Calculated properties

kyanite (Al2SiO5), (010) slab, Al2O4 termination above AlSi2O4, from the bulk band edges | r2SCAN | IP 7.5 eV
monoclinic MgCa2Li4Si2N6(20-1) in C2/m, Li2Si termination above 2 N, from the bulk band edges | r2SCAN | IP 3.3 eV